{"formula": "ScZrTi", "sg": "P-6m2, #187", "case": "(10-11)-oriented surface", "xc": "r2SCAN+rVV10", "surface formation energy [J m⁻²]": 1.74}